DFT results

According to r²SCAN, bromellite (beryllium oxide) (+2.25% shear strain between [1-100] and [11-20]) has a mean distance to the nearest neighbour of 1.636 Å, a shortest distance from Be to its first shell of neighbours of 1.636 Å and a longest distance from Be to its first shell of neighbours of 1.650 Å.
At the r²SCAN level, CdMg4S4Se (space group I-4m2) (-4.5% biaxial strain in the (110) plane, other dimensions held) shows a mean distance to the nearest neighbour of 2.402 Å, a shortest distance from S to its first shell of neighbours of 2.378 Å and a longest distance from S to its first shell of neighbours of 2.473 Å.
At the rev-vdW-DF2 level, AlSiSe (space group R-3m) (on the lattice of AlSiS) shows a mean distance to the nearest neighbour of 2.380 Å and a mean distance from the Se site to its 3 nearest neighbours of 2.433 Å.
At the r²SCAN level, HfMoGe4 (space group C2/m, #12) (on the lattice of NbMoGe4) shows a mean distance to the nearest neighbour of 2.698 Å and a mean distance from the Hf site to its 10 nearest neighbours of 2.792 Å.